Computed values

Compound & Symmetry & Case & Theory & Result \\
\hline
cubic ordered ZnSe0.25S0.75 & P-43m, No. 215 & Si_{Zn}, ordered alloy & HSE06 hybrid DFT & distance from the Si atom to its nearest neighbour, S (charge +2) 2.16 Å; displacement of the Si atom from the lattice site (charge +2) 0.04 Å; distance from the Si atom to its nearest neighbour, S (charge 0) 2.45 Å; displacement of the Si atom from the lattice site (charge 0) 0.47 Å \\
triclinic ordered GeSe0.25S0.75 & P-1, No. 2 & Si_{Se}, ordered alloy & DD-RSH-CAM & distance from the Si atom to its nearest neighbour, S (charge +4) 2.18 Å; displacement of the Si atom from the lattice site (charge +4) 2.26 Å; distance from the Si atom to its nearest neighbour, S (charge +2) 2.24 Å; displacement of the Si atom from the lattice site (charge +2) 1.11 Å; distance from the Si atom to its nearest neighbour, S (charge +1) 2.27 Å; displacement of the Si atom from the lattice site (charge +1) 1.05 Å \\